Calculated properties

Formula  System  Functional  Remark  ¹⁷O C_Q [MHz]
amorphous InGaZnO4 with a low mass density of 5.53 g cm⁻³  O atom (bonded to 3 In and 1 Ga; 3.44 Å from the defect) at an O vacancy (charge +2; the missing O was bonded to 3 In; nearest metals In at 2.3 Å, In at 2.4 Å, In at 3.0 Å, Ga at 3.5 Å and In at 3.6 Å)  LAK on r2SCAN geometries  such values missed their lab check; a learned potential made the glass; includes a lasting rearrangement of the glass  -2.88